With LDA, we obtain for a (100)-oriented ZnPt2MgSr surface (I-4m2, tetragonal) (t_film = 8.3 Å) an electronic DOS in a window of about ±0.2 eV centered on the Fermi energy of 0.489 states/eV per atom. Calculations on a thin film exposing the (001) face of CoMoGe (~14 Å thick, indexed on the ordered crystal's axes, outermost Mo replaced by Hf) with PBEsol yield an electronic DOS in a window of about ±0.2 eV centered on the Fermi energy of 1.025 states/eV per atom, a spin polarization ratio near the Fermi energy of 3.33 % and a largest local magnetic moment (spin contribution) of 0.261 μB. With PBEsol, we obtain for a (110)-oriented GaIrFeTi surface (F-43m, cubic) (t_film = 6.3 Å) an electronic DOS in a window of about ±0.2 eV centered on the Fermi energy of 0.925 states/eV per atom, a spin polarization ratio near the Fermi energy of -41.05 % and a largest local magnetic moment (spin contribution) of 1.879 μB. Calculations on a (11-20)-oriented NiIr2Ru3 surface (P3m1, trigonal) (t_film = 5.4 Å) with PBEsol yield an electronic DOS in a window of about ±0.2 eV centered on the Fermi energy of 1.674 states/eV per atom. With HISS, we obtain for a (110)-oriented AuPdSc2 surface (P4/mmm, tetragonal) (t_film = 4.7 Å) an electronic DOS in a window of about ±0.2 eV centered on the Fermi energy of 0.658 states/eV per atom. Calculations on a (11-20)-oriented Ni3PdPt2 surface (P3m1, trigonal) (t_film = 4.0 Å) with WC yield an electronic DOS in a window of about ±0.2 eV centered on the Fermi energy of 1.737 states/eV per atom, a spin polarization ratio near the Fermi energy of -71.40 % and a largest local magnetic moment (spin contribution) of 0.979 μB. Calculations on the (110) surface of Fe4NiAl5 (P4/mmm) (6.1 Å film) with PBEsol yield an electronic DOS in a window of about ±0.2 eV centered on the Fermi energy of 1.095 states/eV per atom and a largest local magnetic moment (spin contribution) of 1.768 μB. With HSE06, we obtain for a (100)-oriented ordered Sb2Se0.5Te2.5 surface (Imm2, orthorhombic) (t_film = 8.7 Å) an electronic DOS in a window of about ±0.2 eV centered on the Fermi energy of 0.323 states/eV per atom.